{"formula": "C54 TiGe₂", "case": "(311) surface", "xc": "GGA-PBEsol", "WF [eV]": 4.3}